Calculated properties

We ran r²SCAN+U on Fe7V3O16 [Cm] and found that its formation energy is -1.90 eV/atom.
We ran DFT-r2SCAN on Ru<sub>4</sub>SrKAs<sub>4</sub> [P4/mmm, no. 123] and found that its K<sub>0</sub> is 60 GPa.